formula  symmetry  method  result
LiZn2InO4  Pc  HSE06  calculated band gap 2.82 eV
Ir5Zn2SiB2  P4/mbm  PBEsol  mean linear thermal expansion at 300 K in the full quasi-harmonic approximation by PBEsol 8.7 10⁻⁶/K; share of the other modes' expansion at 300 K that stiffening modes cancel, by PBEsol 0.0 %